Computed values

Calculations on a V_O complex with 2 N replacing 2 neighboring O, near the a-HfO2/a-SiO2 interface (z = 0.3 Å into amorphous HfO2, with z = 0 at interface 1) with DFT-r2SCAN (remark: one site in one model; a lower structure may be missing; includes a wider rearrangement of the stack; not checked against measurements) yield a passivation energy E_pass with N2 and O2 molecules as atom reservoirs, negative for exothermic, at mid-gap EF of amorphous HfO2 of 5.80 eV.